DFT results

Within PBEsol, tetragonal ScBa₂NbO₆ (P4/mmm, no. 123) (constrained to the ScPb₂NbO₆ lattice) is found to have a lowest optical-branch frequency at the BZ center (negative for an imaginary mode) of -125.0 cm-1. cubic BaCl2 (Fm-3m) was studied in GW (G0W0 from PBE), where its calculated band gap equals 7.73 eV.